Computed values

Crystal, Space group, Case, Functional, Remark, Isotropic ⁷³Ge hyperfine coupling a [MHz], Axial ⁷³Ge hyperfine coupling b (A∥ = a + 2b) [MHz]
diamond-cubic germanium, Fd-3m, "substitutional Hg, at the measured lattice, charge -1, spin 1/2, about Cs symmetry, nucleus: Ge with 3 Ge at 2.42 to 2.45 Å and 1 Hg at 2.51 Å, 4.1 Å from the atom with the most spin, mean of 2 alike", PBEsol on HSE06 geometries, probably depends on the cell's size; sensitive to the k-mesh; the isotropic part lacks core polarization, -4.00, -1.76
rutile GeO2, P42/mnm, "Zn on Ge's site, charge -1, spin 1/2, about D2h symmetry, nucleus: Ge with 6 O at 1.84 to 1.93 Å, 2.87 Å from the atom with the most spin, mean of 2 alike", DD-PBE0 on HSE06 geometries, the isotropic part lacks core polarization, 12.6, -0.14